Computed values

bare Si(100), with buckled dimers (p(2×2)) versus methylated amorphous SiO2 (a model of SiOCH), with 2.8 Si-CH3 and 1.4 OH per nm², initial uptake of SiH3Cl with no inhibitor, P_prec = 10 Pa by transition-state theory on r²SCAN+rVV10 (no better than guessing on published processes) (remark: this method missed its lab check on sticking probabilities; first steps on ideal surfaces, not a film's selectivity; one patch of a glass that a learned potential made; the slab may have a lower form; this approach missed its lab check on selectivity) => rate of uptake on bare silicon normalised to that on SiOCH (log10 of the ratio, 400 °C) 7.1, rate of uptake on bare silicon normalised to that on SiOCH (log10 of the ratio, 500 °C) 6.2, rate of uptake on bare silicon normalised to that on SiOCH (log10 of the ratio, 600 °C) 5.0